Simulation summary

When a neutral vacancy on the Ti sublattice (V_Ti) (site 1 of 2) in Ti₆GaSi (P6̄m2, hexagonal) (24-atom host supercell, chemical potentials taken from the elemental phases) is calculated with DFT (r2SCAN), the ΔEf is 1.82 eV.
When a neutral vacancy on the O sublattice (V_O) (site 3 of 4) in CaPbTi₂O₆ (Amm2, orthorhombic) (30-atom host supercell, chemical potentials taken from the elemental phases) is calculated with DFT (PBEsol), the ΔEf is 5.23 eV.
We ran N12 on a neutral vacancy on the Ta sublattice (V_Ta) in TiTaRu₆ (P4/mmm, tetragonal) (32-atom host supercell, chemical potentials taken from the elemental phases) (remark: doubtful: it includes the strain energy of another functional's geometry) and found that its ΔEf is 4.06 eV.
We ran N12 on a neutral Co-on-Ge antisite in Ru3Co3Ge2Si4 (Amm2) (36-atom cell, from the pure elements) (remark: doubtful: it includes the strain energy of another functional's geometry) and found that its ΔEf is 0.25 eV.
When a neutral vacancy on the Cl sublattice (V_Cl) (2-fold site) in potassium magnesium chloride (P4/mbm, tetragonal) (40-atom host supercell, chemical potentials taken from the elemental phases) is calculated with r2SCAN+rVV10, the ΔEf is 4.98 eV.
When a neutral Li interstitial (Liᵢ) in SnGe₁₁ (Pmm2, orthorhombic) (in the germanium-rich limit, using a cell of 24 atoms) is calculated with TPSS (remark: doubtful: it includes the strain energy of another functional's geometry), the ΔEf is 0.21 eV.
We ran GAM on a neutral O interstitial (Oᵢ) in Ca₃SnSe₄ (Cmmm, orthorhombic) (32-atom host supercell, chemical potentials taken from the elemental phases) (remark: doubtful: it includes the strain energy of another functional's geometry) and found that its ΔEf is -0.63 eV.
We ran DFT (PBEsol) on a neutral Se-on-Te antisite in Zn4Se3Te (I-42m) (32-atom cell, from the pure elements) and found that its ΔEf is -0.57 eV.
We ran DFT (PBEsol) on a neutral Mg-on-Ga antisite (14-fold site) in MgRu4FeGa2 (P4/mmm) (32-atom cell, from the pure elements) (remark: not the ground state) and found that its ΔEf is 1.39 eV.
When a neutral vacancy on the Cd sublattice (V_Cd) (site 2 of 4) in Cd₂ZnSSe₂ (P3m1, trigonal) (36-atom host supercell, chemical potentials taken from the elemental phases) is calculated with DFT (LDA) (remark: doubtful: it includes the strain energy of another functional's geometry), the ΔEf is 3.94 eV.
When a neutral Te antisite on the In site (Te_In) (next to 3 S and 3 Te) in In₂Ga₂STe₃ (R3m, rhombohedral) (32-atom host supercell, chemical potentials taken from the elemental phases) is calculated with DFT (r2SCAN) (remark: doubtful), the ΔEf is 1.25 eV.
We ran DFT (PBEsol) on a neutral Al antisite on the Sc site (Al_Sc) in Sc₂GaAlN₄ (C2/m, monoclinic) (32-atom host supercell, chemical potentials taken from the elemental phases) and found that its ΔEf is 1.62 eV.
When a neutral Cu vacancy (8-fold site) in TiCu5In2 (P4/mmm) (32-atom cell, from the pure elements) is calculated with DFT (r2SCAN), the ΔEf is 0.40 eV.
We ran LAK on a neutral H interstitial (Hᵢ) in SrPtSb (P6̄m2, hexagonal) (24-atom host supercell, chemical potentials taken from the elemental phases) (remark: doubtful: it includes the strain energy of another functional's geometry) and found that its ΔEf is 0.28 eV.
We ran DFT (r2SCAN) on a neutral Ag-on-Zn antisite (site 3 of 3) in Ca2AgZn4Ge3 (P-4m2) (30-atom cell, from the pure elements) and found that its ΔEf is 0.39 eV.
When a neutral Pd vacancy (11-fold site) in BaPd6Si4 (P-6m2) (33-atom cell, from the pure elements) is calculated with MACE-MPA-0 (machine-learned potential), the ΔEf is 1.98 eV.
We ran hybrid DFT (HSE06) on neutral interstitial Ba (Baᵢ) in barium metaniobate (C2/m, monoclinic) (27-atom host supercell, chemical potentials taken from the elemental phases) (remark: doubtful: it includes the strain energy of another functional's geometry) and found that its ΔEf is 0.75 eV.
We ran r2SCAN+SOC on a neutral vacancy on the La sublattice (V_La) (7-fold site) in La₃InSn₃ (P1̄, triclinic) (28-atom host supercell, chemical potentials taken from the elemental phases) (remark: doubtful: it includes the strain energy of another functional's geometry) and found that its ΔEf is 2.95 eV.
We ran DFT (PBEsol) on a neutral vacancy on the S sublattice (V_S) (site 1 of 2) in BaLaMn₂S₅ (P4/mmm, tetragonal) (36-atom host supercell, chemical potentials taken from the elemental phases) (remark: not the ground state; doubtful) and found that its ΔEf is 2.05 eV.
When a neutral As vacancy (site 3 of 5) in Ga2Al6As5Sb3 (Cm) (32-atom cell, from the pure elements) is calculated with r2SCAN+D4, the ΔEf is 4.11 eV.
When a neutral Ga vacancy in Ti2MnRh2CuGa2 (P-4m2) (32-atom cell, from the pure elements) is calculated with PET-OMat-S (machine-learned potential), the ΔEf is 2.96 eV.
We ran r2SCAN+SOC on a neutral Ru vacancy in TiNbWRu (Pmmm) (32-atom cell, from the pure elements) and found that its ΔEf is 3.55 eV.
When a neutral N interstitial (Nᵢ) in Ni₈Al (I4/mmm, tetragonal) (in the nickel-rich limit, using a cell of 27 atoms) is calculated with SevenNet-0 (machine-learned potential), the ΔEf is 0.95 eV.
When a neutral H interstitial (Hᵢ) in AlSi₂O₆ (C222, orthorhombic) (36-atom host supercell, chemical potentials taken from the elemental phases) is calculated with DFT (PBEsol), the ΔEf is -1.64 eV.
When a neutral vacancy on the Si sublattice (V_Si) (site 2 of 3) in Ca₂Pt₃NiSi₄ (P4̄m2, tetragonal) (30-atom host supercell, chemical potentials taken from the elemental phases) is calculated with hybrid DFT (HSE06) (remark: doubtful: it includes the strain energy of another functional's geometry), the ΔEf is 1.40 eV.
We ran hybrid DFT (HSE06) on a neutral Xe interstitial (Xeᵢ) in LiCa₂NSe (P4/mmm, tetragonal) (40-atom host supercell, chemical potentials taken from the elemental phases) (remark: doubtful: it includes the strain energy of another functional's geometry) and found that its ΔEf is 6.70 eV.
We ran DFT (r2SCAN) on a neutral Pd antisite on the Al site (Pd_Al) in TiPd₉Al₂ (P4/mmm, tetragonal) (48-atom host supercell, chemical potentials taken from the elemental phases) and found that its ΔEf is 2.58 eV.
When a neutral Zr vacancy in ZrRuIrAl (F-43m) (32-atom cell, from the pure elements) is calculated with DFT (r2SCAN), the ΔEf is 5.35 eV.
We ran r2SCAN+D3(BJ)-ATM on a neutral B interstitial (Bᵢ) in LaY₂InO (P4/mmm, tetragonal) (30-atom host supercell, chemical potentials taken from the elemental phases) and found that its ΔEf is 0.35 eV.
When a neutral Bi antisite on the Sb site (Bi_Sb) in Pt₂BiSb (P6̄m2, hexagonal) (32-atom host supercell, chemical potentials taken from the elemental phases) is calculated with DFT (PBEsol), the ΔEf is 0.21 eV.
When a neutral Zn-on-Cd antisite in Cd4ZnTe5 (I-4) (30-atom cell, from the pure elements) is calculated with hybrid DFT (HSE06) (remark: doubtful: it includes the strain energy of another functional's geometry), the ΔEf is -0.09 eV.
When a neutral H interstitial (Hᵢ) in La₅Ga₂Sn (I4/mcm, tetragonal) (32-atom host supercell, chemical potentials taken from the elemental phases) is calculated with DFT (PBEsol), the ΔEf is -0.91 eV.